Ni(tmeda)(CH3)Cl adsorbed on Al/Ni-terminated NiAl(110) (tmeda: tetramethylethylenediamine) was studied in r²SCAN+rVV10//rev-vdW-DF2 (remark: the same calculation in rev-vdW-DF2 missed its lab check; a bond is so stretched that an adsorbate may be little more than its pieces), where its formation energy referenced to solid Ni and gas-phase CH4, NH3, HCl and H2 equals 5.59 eV.

Within HSE06, a substitutional fluorine impurity (F_O) in low-density (5.53 g cm⁻³) amorphous InGaZnO4 (parent site O, CN = 4: Zn 1.98 Å, In 2.15 Å, In 2.40 Å, In 2.40 Å, Fermi level: CBM, references: ½F2, ½O2) (remark: a learned potential made the glass; not checked against measurements; one site in one model) is found to have an E^f (q = +1) of -1.58 eV and an E^f (q = -1) of -0.27 eV.

CH3NC on Cu(111) was studied in rev-vdW-DF2 (remark: this method missed its lab check), where its formation energy w.r.t. CH4(g) + NH3(g) + H2(g) equals 3.18 eV.

Within HSE06, fluorine interstitial (F_i) in amorphous Ga2O3 (site occupied as fluoride at defect charge -1, F shared by two Ga cations 1.83 and 2.23 Å away, electron chemical potential at the CBM, ½F2 reference state) (remark: a learned potential made the glass; not checked against measurements; one site in one model) is found to have an E^f (q = -1) of -4.01 eV.

Within HISS, V_O near the a-Al2O3/bixbyite-In2O3(001) interface (0.0 Å into the bixbyite In2O3 from interface 1, at a site bonded to 1 Al + 2 In, Fermi level at the VBM of bixbyite In2O3, against O2 molecules) (remark: one site in one model; not converged with the cell's size; not checked against measurements) is found to have a defect formation energy E_f for q = +2 of -1.20 eV and a defect formation energy E_f for q = 0 of 4.63 eV.

Within r²SCAN+rVV10//rev-vdW-DF2, Ni(PF3)3* on NiSi(010) (Ni/Si termination, cell with b < a < c) (remark: the same calculation in rev-vdW-DF2 missed its lab check; the surface itself rearranges) is found to have a formation energy relative to Ni(s), HF(g), PH3(g) and H2(g) of -7.83 eV.

Within RPBE//rev-vdW-DF2, PO adsorbed on Al/Rh-terminated RhAl(110) (remark: the same calculation in rev-vdW-DF2 missed its lab check) is found to have a formation energy w.r.t. H2O(g) + PH3(g) + H2(g) of -0.75 eV.

Within optB88-vdW//rev-vdW-DF2, COH adsorbed on Si-terminated TaSi2(10-12) (remark: the same calculation in rev-vdW-DF2 missed its lab check) is found to have a formation energy w.r.t. CH4(g) + H2O(g) + H2(g) of 1.71 eV.